According to HISS, NaSO$_4$(0 0 1) in P-1 (film 5.8 angstroms in thickness) has an ionization energy of 9.35 eV.
At the optB88-vdW level, an isolated sheet of W$_3$Mo$_2$S$_5$Se$_5$ in Cm (2-layer) (remark: doubtful) shows an ionization energy of 5.37 eV.
According to PBEsol, the (100) surface of Cs2SbOF5 in I4mm (9.5 Å film) has an ionization energy of 6.15 eV.
At the rVV10 level, an isolated sheet of Ti$_2$Pt$_3$S$_5$Se$_5$ in Cm (2-layer) (remark: doubtful) shows an ionization energy of 5.89 eV.
At the vdW-DF3-opt1 level, the (010) surface of Ge2Si2C in Cm (7.2 Å film) shows an ionization energy of 5.00 eV.
At the HISS+SOC level, an isolated sheet of TlGeF$_2$Br in P2$_1$/m (2-layer) shows an ionization energy of 6.65 eV.
At the LDA level, LiCaSb(0 0 1) in Pnma (film 4.1 angstroms in thickness) shows an ionization energy of 3.50 eV.
According to SOGGA, Fr$_2$TaOCl$_5$(1 0 0) in I4mm (film 3.5 angstroms in thickness) has an ionization energy of 6.23 eV.
According to HISS, LiYS$_2$(1 1 0) in I4$_1$/amd (film 9.5 angstroms in thickness) has an ionization energy of 5.68 eV.
According to HSE12s, the (11-20) surface of LaYAsSb in R3m (4.3 Å film) has an ionization energy of 4.46 eV.
At the HSE06 level, Zr$_{Hf}$ (next to 6 S) in a sheet of Hf$_2$SnS$_5$Se (site fraction 1/6) shows an ionization energy of 6.92 eV.
According to HSE06, the (11-20) surface of RaPbTeO6 in P312 (8.3 Å film) has an ionization energy of 7.93 eV.
According to r²SCAN+rVV10, an isolated sheet of Hf$_4$PtS$_{10}$ in C2/m (2-layer) has an ionization energy of 6.57 eV.
According to HSE06+D3(BJ), a sheet of V2Pt3S3Se7 in Cm (1 layer) (remark: doubtful) has an ionization energy of 5.78 eV.
At the AM05 level, PbO$_2$(0 0 1) in Pnma (film 8.5 angstroms in thickness) (remark: doubtful: the cells may differ in a second way, such as a distortion that only some of them made, so their differences needn't come from the stated change) shows an ionization energy of 7.76 eV.
At the PBEsol level, BaHfWN$_4$(1 0 0) in P2$_1$/m (film 10.8 angstroms in thickness) shows an ionization energy of 4.74 eV.
According to HSE06, Al$_2$AsBi(1 1 0) in I-42d (film 8.5 angstroms in thickness) has an ionization energy of 5.17 eV.
According to HSE06, CsAuC$_2$(1 1 0) in P4/mmm (film 16.7 angstroms in thickness) has an ionization energy of 5.10 eV.
According to r2SCAN, the (110) surface of pyrite-type MgTe2 in Pa-3 (7.4 Å film) has an ionization energy of 4.97 eV.
According to BEEF-vdW, an isolated sheet of In$_2$Sb$_4$Se$_4$Te$_5$ (remark: doubtful) has an ionization energy of 5.35 eV.
At the r2SCAN level, AlHfNbO$_6$(1 0 0) in P4$_2$nm (film 7.0 angstroms in thickness) shows an ionization energy of 7.72 eV.
According to PBEsol, YSc$_4$N$_5$(1 0 0) in C2/m (film 9.3 angstroms in thickness) has an ionization energy of 3.81 eV.
According to HISS, K$_3$VO$_4$(1 0 0) in I-42m (film 11.1 angstroms in thickness) has an ionization energy of 6.13 eV.
According to HSE06, the (11-20) surface of FrZnBi in P-6m2 (11.7 Å film) has an ionization energy of 3.66 eV.
At the PBE0@PBE level, anti-CdCl2-type Cs$_2$O(11-20) (film 12.4 angstroms in thickness) shows an ionization energy of 3.62 eV.
At the PBEsol level, SrMnTeO$_6$(11-20) in P312 (film 5.1 angstroms in thickness) shows an ionization energy of 5.85 eV.
According to LDA, Ga$_2$AlP$_2$Sb(0 1 0) in Cm (film 6.0 angstroms in thickness) has an ionization energy of 5.31 eV.
According to PBEsol, HfTeH$_2$(11-20) in R3m (film 10.6 angstroms in thickness) has an ionization energy of 4.62 eV.
According to r²SCAN+D3(BJ), an isolated sheet of GaSF in R3m (2-layer) (remark: doubtful) has an ionization energy of 4.12 eV.
According to WC, Ga$_2$Al$_3$P$_3$Sb$_2$(1 0 0) in Imm2 (film 8.1 angstroms in thickness) has an ionization energy of 5.16 eV.
At the r2SCAN level, CuAlSe$_2$(11-20) in R3m (film 7.9 angstroms in thickness) shows an ionization energy of 5.31 eV.
At the r²SCAN+D3(BJ) level, CaTiF$_6$(0 0 1) in Fm-3m (film 8.2 angstroms in thickness) shows an ionization energy of 10.03 eV.